DFT results

[r²SCAN+rVV10] ZrO₂(1̄11) (monoclinic, clean surface), surface Zr atom (bonded to 6 O, and to Cl of the adsorbate; 0.9 Å below the adsorbate-free surface's top heavy atom) beside the adsorbed product of the step MoO2Cl2 → MoO2Cl* + Cl*, surface coverage 0.75 nm⁻² (remark: the product may have lower forms): shortest Zr–O bond length = 2.04 Å, maximum bond distance r_max(Zr–O) = 2.43 Å, surface–adsorbate Zr–Cl bond length = 2.98 Å